First-principles data

Task: estimate the r²SCAN result for Cu3Sn (Pmmn, no. 59) (D0a, axes ordered b < c < a, [001] tension with all other stress components relaxed to zero).
Answer: elastic modulus E in the small-strain limit 90 GPa

Task: estimate the r²SCAN result for BaZrO3 (Pm-3m, no. 221) (cubic perovskite, uniaxial tensile stress along [111], all other stress components zero).
Answer: elastic modulus E in the small-strain limit 230 GPa

Q: What does r²SCAN give for Re (P6_3/mmc, no. 194) (tensile loading in the [10-10] direction, uniaxial stress state) (remark: in r2SCAN the structure is unstable, or nearly so, even before it's strained)?
A: The elastic modulus E in the small-strain limit is 478 GPa.

Q: What does r²SCAN give for Mo3Al (Pm-3n, no. 223) (Cr3Si structure, under uniaxial tensile stress along [111])?
A: The elastic modulus E in the small-strain limit is 289 GPa.